Calculations on the reaction O-H* + HfCl4 → O-HfCl3* + HCl on Si(100)-2×1 fully covered by H–Si–Si–OH dimers with the same orientation along the row (1.18 nm² cell) with HSE06-D3(BJ)//r2SCAN+rVV10 (remark: r2SCAN+rVV10 missed its lab check on barriers) yield an activation barrier (from the adsorbed state) of 0.73 eV and a transition-state energy (relative to the separated reactants) of -0.64 eV.
Calculations on the reaction Ru(PhEt)(Et-chd) → Ru(PhEt)* + Et-chd (Ru(PhEt)(Et-chd) = (1-ethyl-1,4-cyclohexadiene)(ethylbenzene)ruthenium) at a full inhibitor layer of (dimethylamino)trimethylsilane (bound by SiMe3(NMe2) + H* → SiC3H9* + C2H7N; 2.8 per nm²) on amorphous SiO2 with 4.1 OH/nm² (1.45 nm² cell) with rev-vdW-DF2//r2SCAN+rVV10 (remark: not checked against measurements; a higher saddle may lie on the way; crowded by its periodic images; from a constrained structure, not a true saddle; one patch of a glass that a learned potential made; the constraint may raise the top; the slab has a lower form; the top is only rough) yield an activation barrier (from the adsorbed state) of 4.37 eV.